Calculated properties

compound; symmetry; system; theory; remark; result
NbTa₂C₃; P3̄m1, no. 164; neutral niobium vacancy (V_Nb), 48-atom supercell, elemental reference states; DFT (r2SCAN); doubtful; formation energy 4.3 eV
Y₃GeC; Cmcm, no. 63; -; hybrid DFT (HSE06); -; D(E) averaged from about 0.4 eV below to about 0.4 eV above E_F 0.541 states/eV per atom
CsAgF3; I4/mcm; -; DFT (r2SCAN); -; calculated E_g 0.0 eV
Al₂GaIn₄As₇; P1, no. 1; neutral aluminum antisite on the arsenic site (Al_As) (site 7 of 7), 28-atom supercell, elemental reference states; DFT (PBEsol); doubtful; formation energy 2.8 eV
Pt₆CrSb; P4/mmm, no. 123; neutral platinum vacancy (V_Pt) (next to 8 Pt and 4 Sb), 32-atom supercell, elemental reference states; DFT (PBEsol); -; formation energy 0.1 eV
perovskite ZrLaNO₂; -; neutral oxygen self-interstitial (Oᵢ), 40-atom supercell, elemental reference states; DFT (r2SCAN); -; formation energy -1.1 eV
ordered PbS₀.₂Te₀.₈ (112̄0) surface; R3̄m, no. 166; slab thickness = 9.0 Å; DFT (LDA); -; ionization energy 5.0 eV
CoFe₂ (112̄0) surface; P3̄m1, no. 164; slab thickness = 7.9 Å; hybrid DFT (HSE06); -; vacuum work function 4.8 eV
Cd₃PbSSe₃; Pmm2, no. 25; substitutional antimony impurity at the lead site (Sb_Pb), sublattice concentration 1/4; DFT (LDA); -; "total spin magnetic moment of the cell 0.997 μ_B; max. atomic spin moment m_s 0.251 μ_B"
Sc₃Y₃MgSe₈; R3̄m, no. 166; neutral yttrium vacancy (V_Y), 30-atom supercell, elemental reference states; MACE-MPA-0 (machine-learned potential); -; formation energy 1.4 eV
Zr3Rh2PdAl3; P-62m; (10-10) surface, 18.5 Å film; hybrid DFT (HSE06); doubtful: it includes the strain energy of another functional's geometry; E_surf 2.2 J/m2
AlCo₂Si; Fm3̄m, no. 225; -; DFT (PBEsol); -; heat of formation -0.6 eV/atom
TcSrO₃; Imma, no. 74; neutral oxygen vacancy (V_O) (6-fold site), 30-atom supercell, elemental reference states; MACE-MPA-0 (machine-learned potential); -; formation energy 4.5 eV
Sn₃Ge₇Si₂; P3m1, no. 156; neutral germanium vacancy (V_Ge) (site 2 of 7), 36-atom supercell, elemental reference states; vdW-DF-cx; doubtful: it includes the strain energy of another functional's geometry; formation energy 1.6 eV
Al₂Co; P4/mmm, no. 123; substitutional cadmium impurity at the aluminum site (Cd_Al), sublattice concentration 1/16; DFT (LDA); -; D(E) averaged from about 0.4 eV below to about 0.4 eV above E_F 0.455 states/eV per atom
CoAuSn6; R-3; (11-20) surface, 12.6 Å film; DFT (r2SCAN); -; vacuum work function 4.3 eV